Computed values

HSE06 ΔSCF on r²SCAN+rVV10 geometries gives a surface Hf atom (bonded to 6 O, and to Cl of the adsorbate; 3.1 Å below the adsorbate-free surface's top heavy atom) beside intact adsorbed Si2Cl6 on amorphous HfO2 bearing 6.7 OH groups per square nanometer (coverage 0.84 × 10¹⁴ cm⁻²) (remark: its lab check passed, but had no case like this; one small patch, and a learned potential made the glass; at best metastable, as a reacted form is lower; less sure for a transition metal in a compound) a hafnium 4f7/2 core-electron binding energy shift (ΔCEBE) from the same level in the substrate of 0.58 eV.

HSE06 predicts that B-site Nb (NbB) in cubic boron arsenide (space group #216) (using elemental reference phases for the atomic chemical potentials) (remark: a hybrid suits this metal reservoir poorly; not checked against measurements) has a defect formation energy at mid-gap of 4.65 eV, a stable charge state q at midgap E_F of 0.00 e, a defect formation energy of the +2 charge state for E_F at the valence band edge of 3.92 eV, a defect formation energy of the +1 charge state for E_F at the valence band edge of 3.95 eV, a defect formation energy of the 0 charge state for E_F at the valence band edge of 4.65 eV and a defect formation energy of the -1 charge state for E_F at the valence band edge of 5.84 eV.

r²SCAN on HSE06 geometries gives In-site Hg (HgIn) in bixbyite indium(III) oxide (charge 0, spin 1/2, on the In site with 6 O at a mean 2.19 Å, about C2 symmetry, nucleus: In with 6 O at 2.12 to 2.23 Å, 2.23 Å from the atom with the most spin, mean of 2 alike) a NQCC of ¹¹⁵In of 114 MHz and a spin-up minus spin-down electron count in the atom's Voronoi cell of -0.003 electrons.

HSE06 on r²SCAN+rVV10 geometries gives layered hexagonal (held flat) Zn0.67Mg0.33O with Na on 8.33% of the cation sites and compensating vacancies on 4.17% of the O sites (stress-free, one quasi-random Zn28Mg16Na4O46 cell) (remark: not checked against measurements) a ΔE_VBM with respect to the wurtzite phase (aligned at anion sites) of 0.32 eV and a ΔE_c relative to wurtzite (anion-aligned) of -0.40 eV.

HSE06 ΔSCF on r²SCAN+rVV10 geometries predicts that a Ru atom (bonded to 8 C, and to Si and Ge of the surface) of intact adsorbed RuCp2 on clean Si0.5Ge0.5(100)-p(2×2) with buckled dimers (coverage 0.82 × 10¹⁴ cm⁻²) (remark: not checked against measurements; one random arrangement of the alloy; partly dissociated, with a bond stretched by over 18%; less sure for a transition metal in a compound) has a core-level Ru 3d5/2 binding-energy shift (relative to Ru bonded to 10 C in gaseous RuCp2) of -0.31 eV.

PBE0-D3(BJ)//ωB97X-D3(BJ) gives the gas-phase dissociative electron attachment e⁻ + MgH(NEt2) → MgH + NEt2⁻ (remark: not checked against measurements) a thermochemical threshold at 0 K of 2.27 eV.

PBEsol ΔSCF on r²SCAN+rVV10 geometries gives an F atom (bonded to Si; one of 2 alike) of intact adsorbed SiF2 on clean Cu(111) (coverage 1.14 × 10¹⁴ cm⁻²) (remark: not checked against measurements) a F 1s binding energy shift relative to F bonded to Si in gas-phase SiF2 (work function of the adsorbate-free surface added) of -2.78 eV.

ωB97M-V//r²SCAN+rVV10 gives the etch step (*O)Si(CH3)3 + HF(g) + NH3(g) → *OH + NH3(g) + SiF(CH3)3(g) (HF breaking the last Si-O back bond, with NH3 as the proton's relay) on SiO2(101) (α-cristobalite) with a trimethylsilyl (TMS) coverage of 2.4 nm⁻², bound through O, and an OH coverage of 2.4 nm⁻² (in-plane supercell area: 1.63 nm2) (remark: not checked against measurements) an E_rxn, isolated reactants to isolated products of -0.29 eV, an E(adsorbed products) − E(separated reactants) of -1.32 eV and a co-desorption energy of the two gaseous products of 1.03 eV.

harmonic transition-state theory on optB88-vdW//rev-vdW-DF2 predicts that the reaction Al(N(CH3)2)2(dmap)* → Al(N(CH3)2)2* + dmap* on Al/Cu-terminated η2-CuAl(001) (axes b < c < a) (dmap: 1-dimethylamino-2-propoxide) (remark: the same calculation in rev-vdW-DF2 missed its lab check on barriers; the barrier may be too low, as DFT didn't follow the whole path) has a log10 of the rate constant of the forward reaction in s⁻¹ at 200 °C of 5.1, a log10 of the rate constant of the forward reaction in s⁻¹ at 300 °C of 6.7, a log10 of the rate constant of the forward reaction in s⁻¹ at 400 °C of 7.9, a log10 of the reverse rate constant in s⁻¹ at 300 °C, per site at unit coverages of 5.8 and a log₁₀ of the surface reaction probability per collision from the gas phase at 300 °C of 0.0.

LC-ωPBE-D3(BJ)/SMD//B3LYP-D4 gives the aqueous cleavage of the Si-Si bond of Si(OH)F-Si on an edge of a ten-atom silicon cage capped with H, as on a (100) face (a cluster model of silicon), by F⁻ with NH4⁺ (explicit solvation by 3 extra waters, 1 molar etchant in preassociated form, associative channel) (remark: this method missed its lab check) a Gibbs free energy barrier at 25 °C (largest rise from the reactants or any preceding minimum) of 50.8 kJ/mol and a log10 k (Eyring, per bond, k in s⁻¹, 25 °C, 1 M preassociated etchant) of 3.9.

r2SCAN gives C on Ga's site in GaAl3P4 (space group P-43m) (an ordered alloy) a Bader charge of the C atom in charge state +1 of -1.09 e, a Bader charge of the C atom in charge state 0 of -0.84 e and a Bader charge of the C atom in charge state -1 of -1.72 e.

r²SCAN with HSE06 band edges predicts that O-site C (CO) in rutile germania (optimal growth conditions for doping, C at 0 eV and O at -2.73 eV on a chemical-potential scale where the pure elements are 0) (remark: an unsure finite-size correction; not checked against measurements) has a defect formation energy of the +6 charge state for E_F at the valence band edge of -4.18 eV, a defect formation energy of the +5 charge state for E_F at the valence band edge of -2.21 eV and a defect formation energy of the +4 charge state for E_F at the valence band edge of -1.70 eV.